First-principles data

compound	symmetry	system	method	result
Mg3Be2P2S2	P-3m1, No. 164	-	HSE06+D3	formation energy -1.07 eV/atom
Li14Mg4Cd2ZnSi7Te28	I-4, No. 82	gap: HSE06, wavelength: 248, period: 100, width: 30, height: 180	Meep, on r2SCAN with the gap of HSE06	wire-grid extinction ratio at 248 nm 59.6 dB; wire-grid transmittance at 248 nm 34 %
Sc4As3Te	Cmmm	-	r2SCAN+rVV10	bulk modulus 88 GPa
V6Pd2Au7N3	P-3m1, No. 164	-	DFT (r2SCAN)	density 13.06 g/cm³; cohesive energy 4.68 eV/atom; states at Fermi level 0.476 per eV per atom
ZnAlBO4	Pnma, No. 62	-	DFT-PBEsol	net magnetic moment 0.00 μB/atom
AgCd2InSe4	I-42m, No. 121	temperature: 300	Boltzmann equation in PET-MAD, on a structure that the potential relaxed and DFT didn't	mean lattice thermal conductivity at 300 K by the Boltzmann equation in a learned potential 1.19 W/(m K); lattice thermal conductivity in its best direction at 300 K by the Boltzmann equation in a learned potential 1.19 W/(m K); lattice thermal conductivity in its worst direction at 300 K by the Boltzmann equation in a learned potential 1.18 W/(m K); ratio of the best direction's lattice thermal conductivity to the worst's at 300 K by the Boltzmann equation in a learned potential 1.00; mean lattice thermal conductivity with one isotope of each element at 300 K by the Boltzmann equation in a learned potential 1.19 W/(m K); mean width of the phonons, as a share of their frequency, at 300 K by the Boltzmann equation in a learned potential 4.44 %
YCu3S3(0001)	R-3, No. 148	-	DFT (r2SCAN)	ionization energy 4.41 eV
Au4Be3	R3, No. 146	-	DFT (r2SCAN)	net magnetic moment 0.00 μB/atom